We ran r²SCAN+rVV10 on ScHfI6 (P-31m, #162) and found that its net transport spin polarization along the majority-spin direction is 0.0 %, its Fermi velocity (RMS average) is 5.44 10⁵ m/s, its minimum directional plasma frequency is 0.10 eV, its resistivity scaling figure of merit ρ0 × λ is 88.6 10⁻¹⁶ Ω m², its ρλ along the best axis is 29.6 10⁻¹⁶ Ω m² and its maximum plasma frequency is 3.00 eV. We ran r²SCAN+rVV10 on LaCuP2 (P4/nmm, #129) and found that its net transport spin polarization along the majority-spin direction is 0.0 %, its Fermi velocity (RMS average) is 9.43 10⁵ m/s, its minimum directional plasma frequency is 0.98 eV, its resistivity scaling figure of merit ρ0 × λ is 20.6 10⁻¹⁶ Ω m², its ρλ along the best axis is 13.9 10⁻¹⁶ Ω m² and its ρ0λ along the worst transport axis is 420.9 10⁻¹⁶ Ω m². When Ti6NbMo (R-3m, #166) is calculated with r2SCAN, the net transport spin polarization along the majority-spin direction is 0.0 %, the minimum directional plasma frequency is 3.61 eV, the plasma frequency maximized over polarization directions is 3.65 eV, the resistivity scaling figure of merit ρ0 × λ is 9.9 10⁻¹⁶ Ω m², the ρλ along the best axis is 9.3 10⁻¹⁶ Ω m² and the ρ0λ along the worst transport axis is 10.2 10⁻¹⁶ Ω m². We ran r2SCAN on Ba3Sr2Ge3 (Cmcm, #63) and found that its net transport spin polarization along the majority-spin direction is 0.0 %, its minimum directional plasma frequency is 0.47 eV, its plasma frequency maximized over polarization directions is 0.94 eV, its resistivity scaling figure of merit ρ0 × λ is 225.2 10⁻¹⁶ Ω m², its ρλ along the best axis is 130.4 10⁻¹⁶ Ω m² and its ρ0λ along the worst transport axis is 422.5 10⁻¹⁶ Ω m². We ran r²SCAN+rVV10 on CaTl3 (Pm-3m, #221) and found that its net transport spin polarization along the majority-spin direction is 0.0 %, its Fermi velocity (RMS average) is 11.05 10⁵ m/s, its minimum directional plasma frequency is 7.53 eV, its resistivity scaling figure of merit ρ0 × λ is 9.9 10⁻¹⁶ Ω m², its ρλ along the best axis is 9.9 10⁻¹⁶ Ω m² and its ρ0λ along the worst transport axis is 9.9 10⁻¹⁶ Ω m². When PdTl2 (I4/mcm, #140) is calculated with r2SCAN, the net transport spin polarization along the majority-spin direction is 0.0 %. When CaZn2 (P6/mmm, #191) is calculated with r2SCAN, the net transport spin polarization along the majority-spin direction is 0.0 %. When BaAg2CuTe3 (P21/m, #11) is calculated with r2SCAN, the net transport spin polarization along the majority-spin direction is 0.0 %, the plasma frequency maximized over polarization directions is 4.28 eV, the resistivity scaling figure of merit ρ0 × λ is 56.3 10⁻¹⁶ Ω m², the ρλ along the best axis is 36.3 10⁻¹⁶ Ω m² and the vF is 13.31 10⁵ m/s. We ran PBE on orthorhombic TiNiSi and found that its net transport spin polarization along the majority-spin direction is 0.0 %. When Sc2ZrSi2 (P4/mbm, #127) is calculated with r2SCAN, the net transport spin polarization along the majority-spin direction is 0.0 %, the minimum directional plasma frequency is 2.65 eV, the plasma frequency maximized over polarization directions is 2.85 eV, the resistivity scaling figure of merit ρ0 × λ is 19.4 10⁻¹⁶ Ω m², the ρλ along the best axis is 17.0 10⁻¹⁶ Ω m² and the ρ0λ along the worst transport axis is 20.8 10⁻¹⁶ Ω m². We ran r²SCAN+rVV10 on hexagonal antiperovskite LiBa3N and found that its net transport spin polarization along the majority-spin direction is 12 %, its Fermi velocity (RMS average) is 4.16 10⁵ m/s, its minimum directional plasma frequency is 2.35 eV, its resistivity scaling figure of merit ρ0 × λ is 31.7 10⁻¹⁶ Ω m², its ρλ along the best axis is 29.6 10⁻¹⁶ Ω m² and its ρ0λ along the worst transport axis is 36.9 10⁻¹⁶ Ω m². We ran r2SCAN on Th3Cd2C (Pmmm, #47) and found that its net transport spin polarization along the majority-spin direction is 0.0 %, its minimum directional plasma frequency is 2.47 eV, its plasma frequency maximized over polarization directions is 3.84 eV, its resistivity scaling figure of merit ρ0 × λ is 19.3 10⁻¹⁶ Ω m², its ρλ along the best axis is 13.1 10⁻¹⁶ Ω m² and its ρ0λ along the worst transport axis is 26.5 10⁻¹⁶ Ω m². We ran r²SCAN+rVV10 on Zr2PCl2 (P63/mmc, #194) and found that its net transport spin polarization along the majority-spin direction is -32 %, its Fermi velocity (RMS average) is 3.92 10⁵ m/s, its minimum directional plasma frequency is 0.48 eV, its resistivity scaling figure of merit ρ0 × λ is 27.0 10⁻¹⁶ Ω m², its ρλ along the best axis is 18.2 10⁻¹⁶ Ω m² and its ρ0λ along the worst transport axis is 665.7 10⁻¹⁶ Ω m². We ran PBE on Sc5Pt2 (C2/c, #15) and found that its net transport spin polarization along the majority-spin direction is 0.0 %. We ran r2SCAN on KYNi3As3O (P4/mmm, #123) and found that its net transport spin polarization along the majority-spin direction is 0.0 %, its minimum directional plasma frequency is 0.36 eV, its plasma frequency maximized over polarization directions is 5.29 eV, its resistivity scaling figure of merit ρ0 × λ is 14.2 10⁻¹⁶ Ω m², its ρλ along the best axis is 9.5 10⁻¹⁶ Ω m² and its Fermi velocity (RMS average) is 5.30 10⁵ m/s. We ran r2SCAN on HfCuSiAs (P4/nmm, #129) and found that its net transport spin polarization along the majority-spin direction is 0.0 %. When Ru2VGa (I4/mmm, #139) is calculated with r2SCAN, the net transport spin polarization along the majority-spin direction is 0.0 %, the minimum directional plasma frequency is 1.08 eV, the plasma frequency maximized over polarization directions is 1.18 eV, the resistivity scaling figure of merit ρ0 × λ is 110.9 10⁻¹⁶ Ω m², the ρλ along the best axis is 105.8 10⁻¹⁶ Ω m² and the ρ0λ along the worst transport axis is 122.8 10⁻¹⁶ Ω m². When NiPd2Te6 (P-3m1, #164) is calculated with r²SCAN+rVV10, the net transport spin polarization along the majority-spin direction is 0.0 %, the Fermi velocity (RMS average) is 6.39 10⁵ m/s, the minimum directional plasma frequency is 4.64 eV, the resistivity scaling figure of merit ρ0 × λ is 14.9 10⁻¹⁶ Ω m², the ρλ along the best axis is 14.6 10⁻¹⁶ Ω m² and the ρ0λ along the worst transport axis is 15.7 10⁻¹⁶ Ω m². We ran r2SCAN on Mn3RuN (Pm-3m) and found that its net transport spin polarization along the majority-spin direction is 0.0 %, its minimum directional plasma frequency is 2.85 eV, its plasma frequency maximized over polarization directions is 2.85 eV, its resistivity scaling figure of merit ρ0 × λ is 18.8 10⁻¹⁶ Ω m², its ρλ along the best axis is 18.8 10⁻¹⁶ Ω m² and its ρ0λ along the worst transport axis is 18.8 10⁻¹⁶ Ω m². We ran r2SCAN on NbPtGe (Pnma, #62) and found that its net transport spin polarization along the majority-spin direction is 0.0 %, its minimum directional plasma frequency is 2.56 eV, its plasma frequency maximized over polarization directions is 2.82 eV, its resistivity scaling figure of merit ρ0 × λ is 20.8 10⁻¹⁶ Ω m², its ρλ along the best axis is 18.5 10⁻¹⁶ Ω m² and its ρ0λ along the worst transport axis is 23.6 10⁻¹⁶ Ω m². When Nb2CP (P63/mmc, #194) is calculated with r²SCAN+rVV10, the net transport spin polarization along the majority-spin direction is 0.0 %, the Fermi velocity (RMS average) is 6.45 10⁵ m/s, the minimum directional plasma frequency is 4.98 eV, the resistivity scaling figure of merit ρ0 × λ is 12.3 10⁻¹⁶ Ω m², the ρλ along the best axis is 11.4 10⁻¹⁶ Ω m² and the ρ0λ along the worst transport axis is 12.9 10⁻¹⁶ Ω m². When TlNi2Te2 (I4/mmm) is calculated with r²SCAN+rVV10, the net transport spin polarization along the majority-spin direction is 13 %, the Fermi velocity (RMS average) is 4.81 10⁵ m/s, the minimum directional plasma frequency is 3.04 eV, the resistivity scaling figure of merit ρ0 × λ is 18.0 10⁻¹⁶ Ω m², the ρλ along the best axis is 15.7 10⁻¹⁶ Ω m² and the ρ0λ along the worst transport axis is 25.4 10⁻¹⁶ Ω m². When SrYS2 (P4/nmm, #129) is calculated with PBE, the net transport spin polarization along the majority-spin direction is 0.0 %. When Li3Pd4Pb (P4/mmm, #123) is calculated with PBEsol, the net transport spin polarization along the majority-spin direction is 0.0 %.